Computed values

ReP3 (Pnma) | HSE06 + spin-orbit coupling | thermopower S (undoped, c direction, 300 K): 40 μV/K | thermopower S (undoped, c direction, 600 K): 36 μV/K | thermopower S (undoped, c direction, 900 K): 26 μV/K
zircon-type LuVO4, antisite lutetium on the vanadium sublattice, in the growth environment that most promotes this defect | r2SCAN with HSE06 band edges | defect formation energy of the -2 charge state for E_F at the valence band edge: 9.44 eV
HfFeGe (P4/nmm) | r2SCAN + spin-orbit coupling | orbital magnetic moment of hafnium with spins along c: 0.002 Bohr magnetons | μ_orb of Hf (spins ∥ [110]): -0.029 Bohr magnetons | μ_orb of Fe (spins ∥ [110]): 0.098 Bohr magnetons | μ_orb of Ge (spins ∥ [110]): 0.000 Bohr magnetons
Fr2YbF4 (I4/mmm) | DFT (r2SCAN) | spin polarization P at the Fermi energy: -96 %
LaMnInS3 (P2_1/m) | DFT (r2SCAN) | antiferromagnetic transition temperature: 46 K | mean-field critical temperature: 567 K
Zr2PdAu (Pmc2_1) | DFT (r2SCAN) | main component V_zz of the EFG tensor at Au: 25.9 ×10²¹ V/m² | EFG asymmetry (Au): 0.10
KHgSb (P6_3/mmc) | r2SCAN + spin-orbit coupling (remark: The undoped crystal's own electrons and holes change the coefficient by 10 μV/K or more up to 10¹⁸ per cm³ at 300 K, up to 10²⁰ at 600 K and up to 10²⁰ at 900 K, and the second set's often at heavier doping and lower temperature too. Those values, of which some even have their sign reversed, hang on the gap, and on giving electrons and holes the same relaxation time. r2SCAN usually makes a gap too narrow. HSE06 gives these bands a gap of 0.29 eV) | thermopower S (undoped, c direction, 600 K): -1 μV/K | thermopower S (undoped, c direction, 900 K): 33 μV/K
HgVO3 (P-1) | r2SCAN + spin-orbit coupling | ratio of electrical conductivity to relaxation time along the highest-conductivity axis at 900 K without doping: 6e-05 ×10¹⁸ per Ω m s | undoped electrical conductivity over relaxation time along the second principal axis at 900 K: 1.9e-05 ×10¹⁸ per Ω m s | undoped electrical conductivity over relaxation time along the third principal axis at 900 K: 9.8e-06 ×10¹⁸ per Ω m s